revTPSS run on Mg₆CuGa (No. 38) (remark: doubtful: the k-mesh, or the interpolation on it, may be too coarse) finished: average DOS within approximately ±0.2 eV of the Fermi level = 0.289 states/eV per atom
PET-OMat-S (machine-learned potential) run on CoPtNi₂Al₄ (No. 107) finished: frequency of the lowest Γ-point optical mode (negative values denote imaginary frequencies) = 106.1 cm^-1
HSE06 run on Sr₃MgFe₂O₉ (No. 164), -1.5% isotropic strain within the (0001) plane finished: net magnetization = 0.00 μ_B/atom
PBEsol+DMFT run on Ba₂PtNiSb₂ (No. 187) finished: largest long-lived d-shell local moment in the paramagnetic state = 0.529 Bohr magnetons, maximum equal-time d-shell moment = 0.997 Bohr magnetons, mass enhancement m*/m = 2.225
r2SCAN run on Nb3Cr2Mo4 (P-3m1) finished: K0 = 231 GPa
PET-OMat-S (machine-learned potential) run on ordered BaMgAl₀.₂₅Ga₀.₇₅ (No. 107), ε_[110] = +1.5%, uniaxial finished: strain energy Es = 0.902 meV atom⁻¹, longitudinal stress in uniaxial tension (+) or compression (−) = 0.620 GPa
PBEsol run on CuMnGaS₃ (No. 1), all spins aligned parallel finished: net magnetization = 0.83 μ_B/atom
PBEsol run on KNaCeCl₆ (No. 8) (remark: doubtful) finished: hole effective mass (harmonic mean over directions) = 3.596 m₀